formula & symmetry & functional & remark & formation enthalpy [eV atom⁻¹] & measured \\
\hline
ordered Sr₀.₅Ba₀.₅NbO₃ & P4/mmm & LDA & - & -3.3 & - \\
TaNaSO₂ & P4/mmm & LDA & - & -2.3 & - \\
AuGa3 & Amm2 & PET-OMAD-S (machine-learned potential) & doubtful: it relaxed to a cell whose proportions differ from the given one's by over 8% & -0.1 & - \\
Al₄NiPt₂Co & Amm2 & PET-OMat-S (machine-learned potential) & - & -0.8 & - \\
Cs3TaO8 & I-42m & MACE-MPA-0 (machine-learned potential) & - & -1.6 & - \\
Ni₃CoFe₄ & P4mm & PET-OMat-S (machine-learned potential) & - & 0.0 & - \\
ordered Si₀.₅Ge₂.₅P₄ & Pm & LDA & - & 0.2 & - \\
Zn₃Cd₃SSe₅ & P3m1 & PBEsol & doubtful: it includes the strain energy of another functional's geometry & -0.6 & - \\
fluorite-type CuAl₂ & Fm-3m & LDA & - & -0.2 & CuAl2 (I4/mcm): formation enthalpy -9.75 kcal/mol (298 K) \\
W₃Ta₂CN₄ & P3m1 & PBE & - & -0.5 & - \\
BiCuS₂ & R3m & LDA & - & -0.2 & BiCuS2 (Pnma): formation enthalpy -138.2 kJ/mol, or -0.3581 eV/atom (298 K, EMF) \\
zinc-blende SiGe & F-43m & optB86b-vdW & doubtful: it includes the strain energy of another functional's geometry & 0.0 & - \\
Pt₇NiSi₈ & Pm & LAK & doubtful: it includes the strain energy of another functional's geometry & -0.6 & - \\
Ta5NbC6 & P-3m1 & WC & doubtful: it includes the strain energy of another functional's geometry & -0.7 & - \\
Co2Pt3Al5 & Cmmm & PBE & doubtful: it includes the strain energy of another functional's geometry & -0.8 & - \\
InB5N3P3 & P3m1 & r²SCAN+D3(BJ) & - & -0.3 & - \\